First-principles data

r²SCAN+rVV10 with HSE06 band edges run on C2/m AlNbO₄(110) covered by C2/m SrBi₂O₄(100) finished: VBM of the film relative to the substrate = 0.54 eV, CBM of the film relative to the substrate = -1.04 eV